Computed values

r²SCAN gives C_N in ScZr4N4 (I4/m) (1 of 16 replaced) a DOS near E_F (about ±0.4 eV) of 0.344 states/eV per atom.